1. Ag2FeSnS4 (Fmm2, no. 42), Al_Sn, substituted fraction x = 1/4: GGA-PBEsol substitutional energy -1.54 eV
2. Sr2MgPt2Sn3 (Cm, no. 8), Bi_Sn (site 3 of 3), substituted fraction x = 1/12: HSE06 substitutional energy 0.42 eV
3. BeSnPAs (I2_12_12_1, no. 24), Nb_Sn, substituted fraction x = 1/8: GGA-PBEsol substitutional energy 1.27 eV
4. SrAgCuSi2 (I-4m2, no. 119), Pb_Si, substituted fraction x = 1/10: GGA-PBEsol substitutional energy 0.72 eV
5. vacancy-ordered double perovskite Rb2HfCl6, Te_Hf, substituted fraction x = 1/4: GGA-PBEsol substitutional energy 6.28 eV
6. Pd2AsTe (P2_1/c, no. 14), Sn_As, substituted fraction x = 1/8: r²SCAN substitutional energy -0.42 eV
7. chalcopyrite ZnSnAs2 (I-42d), Ga substituting for Sn, 1 in 8: GGA-PBEsol substitutional energy -0.07 eV
8. NbO (Pm-3m, no. 221), Gd_Nb, substituted fraction x = 1/12: GGA-PBEsol (remark: doubtful) substitutional energy -0.20 eV